At the r²SCAN, of the electrons alone, at long wavelengths level, TlPd3O4 (space group #225) shows a refractive index n of 3.270 and a n_max − n_min of 0.000.
At the DFT-PBEsol level, CaSnH (space group #129) shows an atomic volume of 19.6 Å³/atom.
According to r²SCAN+rVV10, HI (space group P-421c) has a principal EFG component V_zz at I of 88.90 10²¹ V/m², an asymmetry parameter of the electric field gradient at the iodine site of 0.15 and a ¹²⁷I NQR frequency ν_2 (±3/2 ↔ ±5/2) of 441.7 MHz.
At the r²SCAN+rVV10 level, KIBrCl (space group #12) shows a ρ of 3.31 g/cm³, a decomposition energy ΔE_d (compound minus competing phases) of 34 meV atom⁻¹ and a crystal binding energy relative to isolated atoms of 2.44 eV atom⁻¹.
According to hybrid DFT (HSE06), Ag2SeI6 (space group #12) has a computed bandgap of 1.14 eV.
At the DFT (r2SCAN) level, Li2NiPb (space group #216) shows a ρ of 7.61 g/cm³, a decomposition energy ΔE_d (compound minus competing phases) of 85 meV atom⁻¹, a crystal binding energy relative to isolated atoms of 2.85 eV atom⁻¹ and a total DOS at the Fermi energy of 0.43 per eV per atom.
According to DFT (r2SCAN), galenobismutite (PbBi2S4) has a heaviest directional mass among electrons and holes of 2.07 mₑ.
At the r²SCAN+D4 level, Hf2NbHS6 (space group #160) shows a ρ of 5.46 g/cm³ and a decomposition energy ΔE_d (compound minus competing phases) of 50 meV atom⁻¹.
According to DFT (r2SCAN), Na3AuHg2Pb2 (space group #12) has a ρ of 8.43 g/cm³, a decomposition energy ΔE_d (compound minus competing phases) of 100 meV atom⁻¹, a crystal binding energy relative to isolated atoms of 1.84 eV atom⁻¹ and a total DOS at the Fermi energy of 0.32 per eV per atom.
At the DFT (r2SCAN) level, Ba4ZnTiTa2O12 (space group #123) shows a total magnetic moment per atom of 0.00 μB/atom.
At the DD-r²SCANH level, Na5Co2Al3O10 (space group #12) shows a DD-r²SCANH E_g(min. direct) − E_g(fundamental) of 0.00 eV.
At the r²SCAN+rVV10, from the optical spectrum level, CaZnSb2 (space group I4/mmm) shows a ħω_p (Drude) of 3.90 eV.
At the r²SCAN+rVV10 level, RbKI2Br4 (space group #10) shows a formation energy per atom of -1.03 eV atom⁻¹.
According to hybrid DFT (HSE06), ZnSnF6 (space group R-3) has a computed bandgap of 6.36 eV.
According to hybrid DFT (HSE06), stannite copper manganese tin selenide has a computed bandgap of 0.86 eV. In the lab, Cu2MnSnSe4 (kesterite, I-4) shows a band gap of 0.88 eV (direct).
At the DFT (r2SCAN) level, magnesium hydride (space group #205) shows a shear elastic modulus of 42 GPa and a tensile modulus of 102 GPa.
According to DFT (r2SCAN), alpha-trisodium phosphate has a static relative permittivity of 6.8.
According to DFT (r2SCAN), CsSnIBr2 (space group #127) has an ε_∞ of 6.50.
According to hybrid DFT (HSE06), Li2Hg2GePo5 (space group #5) has a formation energy per atom of -0.33 eV atom⁻¹.
According to r²SCAN+rVV10, copper(I) tetracyanoborate (space group #215) has a lowest optic-mode frequency ω_opt,min of 76 cm⁻¹, a highest zone-centre phonon wavenumber with the longitudinal-optical (LO) correction of 2317 cm⁻¹ and a total width of the hyperbolic bands of 0 cm⁻¹.
At the DFT (r2SCAN) level, Nb2MoB (space group Cmcm) shows a total magnetic moment per atom of 0.00 μB/atom.
At the r²SCAN+rVV10 level, CsInF3 (space group Fm-3m) shows a B_0 of 41 GPa.
At the r²SCAN+rVV10 level, Li2Sn5 (space group #127) shows a total magnetic moment per atom of 0.00 μB/atom.
According to hybrid DFT (HSE06), BiAlB2S6 (space group #1) has a computed E_g^dir of 2.86 eV and a bandgap calculated with spin–orbit coupling (SOC) of 2.37 eV.